crystal & symmetry & system & functional & remark & result \\
\hline
Cu & Fm-3m, cubic & substitutional-interstitial Ta-H pair (Ta on the Cu site), 108-site supercell, pair separation 1.91 Å, 3 common host neighbors, H coordinated by 3 Cu & PBEsol on rescaled r2SCAN geometries & not checked against measurements & binding energy (positive for attraction) -0.135 eV \\
single Cr adatom on suspended monolayer 1H (trigonal prismatic) MoS$_2$ with one Mo site occupied by Re & - & - & r2SCAN+rVV10 & this method missed its lab check & binding energy at the global-minimum site with respect to the free atom, positive if bound 1.44 eV; E$_f$ at the lowest-energy site (μ_Cr = bulk Cr) 2.31 eV; lowest-energy-site energy with respect to an adatom on the pristine monolayer -0.07 eV \\